[r²SCAN+SOC] Au₂Ta₃ in I4/mmm: E_f = -0.19 eV/atom
[LDA] Sc₃Se in Pnma: D(E) averaged from about 0.4 eV below to about 0.4 eV above E_F = 1.128 states/eV per atom
[HSE06] Cu2SnS3 in Cc, Bi substituting for S (site 3 of 3), 1 in 18: computed HOMO-LUMO energy gap ΔE_HL = 0.000 eV
[r²SCAN] InRh₂Ba in R3̄m, (112̄0) surface, slab thickness = 6.9 Å: computed band gap = 0.00 eV
[MACE-MPA-0 (machine-learned potential)] AgPt₄Te₈ in I4̄m2, selenium replacing tellurium (SeTe) (4-fold site), 1/16 substitution: substitution energy E_sub = 0.08 eV
[r²SCAN+rVV10+SOC] Zn₅AuPd₄ in P4/mmm, (110) surface, slab thickness = 8.1 Å (remark: doubtful: it includes the strain energy of another functional's geometry): γ_surf = 1.70 J m⁻²
[LAK] Al₇SiP₆As₂ in Imm2, distant pair: computed largest gap near E_F = 2.005 eV, computed HOMO-LUMO energy gap ΔE_HL = 0.000 eV
[PBEsol] GaPtSr in P6₃/mmc, cadmium replacing gallium (CdGa), 1/8 substitution: substitution energy E_sub = 0.74 eV
[GW (G0W0@r²SCAN)] HgGa2Se2 in C2/m, (010) surface, 3.7 Å film: computed smallest direct gap = 3.306 eV
[HSE06] pyrite-type GeN2 in Pa-3: computed largest gap near E_F = 3.871 eV, computed HOMO-LUMO energy gap ΔE_HL = 3.871 eV
[r²SCAN+SOC] IrCr in P6̄m2, (112̄0) surface, slab thickness = 4.0 Å: γ_surf = 2.48 J m⁻²
[HISS] CoRu₅Sc₆ in Immm, (001) surface, slab thickness = 13.4 Å: work function φ = 4.16 eV
[r²SCAN] NiNb₇Zr in Imm2: D(E) averaged from about 0.4 eV below to about 0.4 eV above E_F = 1.020 states/eV per atom, formation energy referenced to the I4/mmm phases of Zr₈Ni and Nb₈Ni = 33.12 meV/atom
[r²SCAN] PtPd2Te6, (11-20) film, about 10 Å thick ({10-10} on the underlying hexagonal axes), with Se for the outermost Te: D(E) averaged from about 0.2 eV below to about 0.2 eV above E_F = 0.251 states/eV per atom
[rev-vdW-DF2] ordered CaSe₀.₅Te₀.₅ in P4/mmm, neutral selenium-on-tellurium antisite (SeTe), 32 atoms/cell: computed largest gap near E_F = 1.755 eV, computed HOMO-LUMO energy gap ΔE_HL = 1.755 eV
[HSE06] CuCo₂Nb in Fm3̄m, nickel replacing copper (NiCu), 1/8 substitution: D(E) averaged from about 0.4 eV below to about 0.4 eV above E_F = 0.233 states/eV per atom
[optB88-vdW] GeS₂ (germanium(IV) sulfide) in Fdd2, (010) surface, slab thickness = 9.4 Å: electron affinity χ = 4.90 eV
[r²SCAN+SOC] La8Ge5Sb in I-4, neutral La vacancy (9-fold site), 28-atom cell, from the pure elements (remark: doubtful: it includes the strain energy of another functional's geometry): E_form = 2.66 eV
[PBEsol] SnCaGe₃O₉ in C2: volume = 12.9 Å3/atom
[PBEsol] Hf4Zr2MnZn5 in Cm: computed band gap = 0.00 eV
[r²SCAN] Al₃Ir₄Fe in P4/mmm: D(E) averaged from about 0.4 eV below to about 0.4 eV above E_F = 0.476 states/eV per atom, spin polarization near the Fermi level = -42.05 %, highest spin moment of any atom = 3.446 μ_B
[r²SCAN+rVV10] In₃TiMg₂S₈ in R3̄m: computed largest gap near E_F = 1.033 eV, computed HOMO-LUMO energy gap ΔE_HL = 0.430 eV
[PBEsol] W3Mo3Al2 in Pmm2, Hf substituting for W (site 1 of 2), 1 in 12: D(E) averaged from about 0.4 eV below to about 0.4 eV above E_F = 0.398 states/eV per atom
[r²SCAN] InAuZrMg in F4̄3m: reflectance at 589 nm = 43.10 %, real refractive index (589 nm) = 2.971, Im(ñ) at 589 nm = 2.262, real refractive index (193 nm) = 1.302, Im(ñ) at 193 nm = 2.620
[LDA] MgSc₂CSn in P2/m, calcium replacing magnesium (CaMg), 1/6 substitution (remark: doubtful: it includes the strain energy of another functional's geometry): substitution energy E_sub = -0.15 eV
[HISS] CoPd₂K₂S₄ in Fmmm, (110) surface, slab thickness = 10.5 Å (remark: doubtful: this k-mesh is coarse for a metal): ionization energy = 4.88 eV
[optPBE-vdW] InNi₂Lu₂ in P4/mbm: computed band gap = 0.00 eV
[PBEsol+DMFT] MoNbSe₃Te in Imm2: highest long-lived on-site d-electron moment in the paramagnetic (PM) phase = 0.231 μ_B, maximum short-time (τ = 0) d-shell moment = 1.778 μ_B, ratio of the quasiparticle effective mass to the band mass = 1.149
[GAM] ordered Mg₀.₁₂₅Cd₀.₅Hg₀.₃₇₅S in P3m1, neutral cadmium vacancy (VCd) (site 4 of 4), 48 atoms/cell (remark: doubtful: the moment doesn't fit the electron count, so bands are partly filled on this k-mesh): computed largest gap near E_F = 0.652 eV, computed HOMO-LUMO energy gap ΔE_HL = 0.000 eV
[LDA] Sn5HgSe6 in C2/m, (010) surface, 6.3 Å film: D(E) averaged from about 0.2 eV below to about 0.2 eV above E_F = 0.302 states/eV per atom
[PBEsol+DMFT] BaVS₃ (barium vanadium trisulfide) in Cmc2₁, (010) surface, slab thickness = 11.4 Å: computed band gap = 0.00 eV
[PBEsol] Hf2TiSiO8 in I-4m2, Al substituting for Si, 1 in 4: substitution energy E_sub = 2.79 eV